[GGA-PBEsol] LiMgGaO3 (Imm2, no. 44): calculated direct band gap = 3.445 eV